Simulation summary

With HSE06 on r2SCAN+rVV10 geometries, we obtain for boron-doped wurtzite AlN, 16.7% of cation sites, column-ordered along the c direction (stress-free, Al40B8N48 cell, uniform polarization reversal through the layered hexagonal structure) (remark: not checked against measurements) a polarization reversal barrier of 395.2 meV per formula unit. Calculations on w-AlN:In with In at 16.7% of cation sites (stress-free, one quasi-random Al40In8N48 cell, lowest unconstrained path found for polarization reversal in 48 formula units) with DFT-PBEsol (remark: not checked against measurements) yield a polarization reversal barrier of 90.7 meV per formula unit. With DFT-PBEsol, we obtain for polar orthorhombic (Pca21) HfO2 with 6.25% Ce on the cation sites, the dopants filling adjacent cation planes in turn, normal to the b axis (stress-free, Hf30Ce2O64 cell, uniform polarization reversal with the polar and spacer layers swapping roles) (remark: not checked against measurements; another path to the same state is lower) a polarization reversal barrier of 85.9 meV per formula unit. Calculations on polar orthorhombic (Pca21) HfO2 with Si on 6.25% of the cation sites ((111) film at -2% biaxial strain, one quasi-random Hf30Si2O64 cell, uniform polarization reversal through the tetragonal structure) with r2SCAN+rVV10 (remark: not checked against measurements; the path passes a structure below both polar states; the tetragonal structure is distorted) yield a polarization reversal barrier of 11.3 meV per formula unit. With DFT (LDA), we obtain for w-GaN:La with La at 4.17% of cation sites (stress-free, one quasi-random Ga46La2N48 cell, uniform polarization reversal through the layered hexagonal structure) (remark: not checked against measurements) a polarization reversal barrier of 460.7 meV per formula unit, an energy offset of the reversed-polarization state from the starting state, without dopant migration of 0.0 meV per formula unit and a spontaneous polarisation along c, taken as half the switched charge of 133.3 μC cm⁻². Calculations on polar orthorhombic (Pca21) HfO2 with Te on 6.25% of the cation sites (stress-free, one quasi-random Hf30Te2O64 cell, uniform polarization reversal with the polar and spacer layers swapping roles) with r2SCAN+rVV10 (remark: not checked against measurements) yield a polarization reversal barrier of 88.4 meV per formula unit, an energy offset of the reversed-polarization state from the starting state, without dopant migration of 0.0 meV per formula unit and a spontaneous polarisation along c, taken as half the switched charge of 49.5 μC cm⁻². Calculations on Ca and Hf co-doped wurtzite AlN (16.7% and 16.7% of cation sites, respectively) (stress-free, one quasi-random Al32Ca8Hf8N48 cell, uniform polarization reversal through the layered hexagonal structure) with DFT-PBEsol (remark: not checked against measurements) yield a polarization reversal barrier of 123.0 meV per formula unit, an energy offset of the reversed-polarization state from the starting state, without dopant migration of -14.5 meV per formula unit and a spontaneous polarisation along c, taken as half the switched charge of 111.1 μC cm⁻². Calculations on w-GaN:Lu with Lu at 50% of cation sites (stress-free, one quasi-random Ga24Lu24N48 cell, lowest unconstrained path found for polarization reversal in 48 formula units) with DFT-PBEsol (remark: not checked against measurements) yield a polarization reversal barrier of 54.2 meV per formula unit. Calculations on the polar Pca2₁ phase of ZrO2 with 12.5 cat.% Gd and 12.5 cat.% Ta (stress-free, one quasi-random Zr24Gd4Ta4O64 cell, lowest unconstrained path found for polarization reversal in 32 formula units) with DFT (r2SCAN) (remark: not checked against measurements; the saddle is unconfirmed) yield a polarization reversal barrier of 7.8 meV per formula unit. Calculations on wurtzite GaN with Y on 8.33% of the cation sites ((0001) film at -3% biaxial strain, one quasi-random Ga44Y4N48 cell, uniform polarization reversal through the layered hexagonal structure) with DFT (LDA) (remark: not checked against measurements) yield a polarization reversal barrier of 619.5 meV per formula unit and an energy offset of the reversed-polarization state from the starting state, without dopant migration of 0.2 meV per formula unit. With DFT-PBEsol, we obtain for polar orthorhombic (Pca21) ZrO2 with Ti on 6.25% of the cation sites (stress-free, one quasi-random Zr30Ti2O64 cell, uniform polarization reversal through the tetragonal structure) (remark: not checked against measurements) a polarization reversal barrier of 37.9 meV per formula unit, an energy offset of the reversed-polarization state from the starting state, without dopant migration of 2.4 meV per formula unit and a spontaneous polarisation along c, taken as half the switched charge of 53.9 μC cm⁻². Calculations on w-GaN:Sc with Sc at 8.33% of cation sites ((0001) film at -2% biaxial strain, one quasi-random Ga44Sc4N48 cell, uniform polarization reversal through the layered hexagonal structure) with DFT (r2SCAN) (remark: not checked against measurements) yield a polarization reversal barrier of 603.8 meV per formula unit and an energy offset of the reversed-polarization state from the starting state, without dopant migration of 0.0 meV per formula unit.